Simulation summary

Task: estimate the r2SCAN+rVV10 result for the etch step (*Si)3SiCl + H2O(g) → (*Si)2SiCl(OH) + *SiH (H2O breaking the Si-Si back bond) on H/Si(111) at a coverage of one H on every top-layer Si atom (1.15 nm² supercell).
Answer: change in surface-normal dipole per cell at the TS vs. the pre-reaction surface (outward positive) 0.19 e Å, Hirshfeld atomic charge q(O) of the reacting atom at the TS -0.17 e, Hirshfeld atomic charge q(H) of the reacting atom at the TS 0.04 e and outward dipole moment of the cell with the products adsorbed, relative to the unreacted surface 0.13 e Å

Task: estimate the r2SCAN+rVV10 result for the etch step (*O)3SiCl + HF(g) + NH3(g) → (*O)3SiF + HCl(g) + NH3(g) (HF replacing Cl, with NH3 as the proton's relay) on α-cristobalite SiO2(101) with 4.9 Cl per nm² (1.63 nm² cell).
Answer: dipole moment change Δμ_z per cell (z pointing out of the surface, after minus before the step, any volatile product removed) -0.05 e Å